With SG4, we obtain for Sr2PoS (space group P4/mmm) (remark: doubtful: it includes the strain energy of another functional's geometry) an energy relative to the composition-weighted average of SrPo and SrS in their Fm3̄m forms of 147.1 meV per atom.
Calculations on Sr4Po3S (space group Pm-3m) with r²SCAN (remark: doubtful: the cell and its end members may not have kept one structure) yield an energy relative to the composition-weighted average of SrPo and SrS in their Fm3̄m forms of 101.9 meV per atom.